Within PET-OMAD-S (machine-learned potential), a gold-for-iridium substitution in Y<sub>2</sub>IrSi [C2] (1/7 substitution) is found to have an energy of substitution of -0.03 eV. Within r2SCAN, Bi substituting for Si in Sc6PdSi2 [P31m] (1 in 6) (remark: doubtful: the cells may differ in a second way, such as a distortion that only some of them made, so their differences needn't come from the stated change) is found to have an energy of substitution of -0.11 eV. A niobium-for-tantalum substitution in Ta<sub>2</sub>Pt<sub>9</sub>Al [P4/mmm] (1/4 substitution) was studied in r2SCAN+D3(BJ), where its energy of substitution equals 0.17 eV. Bi substituting for Si (next to 6 Ti) in WTi5C4Si2 [P3m1] (1 in 8) was studied in HSE06, where its energy of substitution equals 1.49 eV. Within HSE06, a calcium-for-potassium substitution (9-fold site) in KInBr<sub>3</sub> [P-3] (1/8 substitution) is found to have an energy of substitution of -0.03 eV. Within PET-OMat-S (machine-learned potential), Fe substituting for Ir in Ir2Rh7 [P-31m] (1 in 6) is found to have an energy of substitution of -0.02 eV. A cadmium-for-indium substitution (next to 2 P and 2 Sb) in ordered In<sub>0.4</sub>Ga<sub>0.6</sub>P<sub>0.4</sub>Sb<sub>0.6</sub> [Cm] (1/6 substitution) was studied in HSE06 (remark: doubtful: it includes the strain energy of another functional's geometry), where its energy of substitution equals 0.68 eV. A lead-for-aluminum substitution (site 2 of 5) in MgLa<sub>2</sub>Al<sub>7</sub> [P-4m2] (1/28 substitution) was studied in WC (remark: doubtful: it includes the strain energy of another functional's geometry), where its energy of substitution equals 0.97 eV. Within r2SCAN+rVV10, Au substituting for Pb in zero-dimensional perovskite Cs4PbBr6 [R-3c] (1 in 4) (remark: doubtful: it includes the strain energy of another functional's geometry) is found to have an energy of substitution of 3.21 eV. Within GAM, Au substituting for Pd (8-fold site) in BaPd5 [P6/mmm] (1 in 30) (remark: doubtful: it includes the strain energy of another functional's geometry) is found to have an energy of substitution of -0.38 eV. Within PBEsol, a tantalum-for-vanadium substitution in NbVFe<sub>2</sub> [P4/mmm] (1/8 substitution) (remark: doubtful: it relaxed to a cell whose proportions differ from the given one's by over 8%) is found to have an energy of substitution of 0.47 eV. Within vdW-DF-cx, a barium-for-hafnium substitution (15-fold site) in Hf<sub>5</sub>Si<sub>3</sub> [P-31m] (1/30 substitution) (remark: doubtful: it includes the strain energy of another functional's geometry) is found to have an energy of substitution of 3.48 eV. Within r2SCAN+rVV10, a silicon-for-gallium substitution in FeNiGa<sub>2</sub> [P4/mmm] (1/16 substitution) is found to have an energy of substitution of -0.27 eV. Within r2SCAN, an arsenic-for-germanium substitution in Cu2Sb-type manganese aluminum germanide (1/8 substitution) (remark: doubtful) is found to have an energy of substitution of -0.10 eV. A lutetium-for-lanthanum substitution in La<sub>2</sub>Pt<sub>3</sub>GaSi<sub>4</sub> [C222] (1/6 substitution) was studied in r2SCAN+D3(BJ)-ATM (remark: doubtful: it includes the strain energy of another functional's geometry), where its energy of substitution equals 0.87 eV. A germanium-for-zinc substitution in IGZO [R3m] (1/4 substitution) was studied in HSE06 (remark: doubtful: it includes the strain energy of another functional's geometry), where its energy of substitution equals 2.54 eV.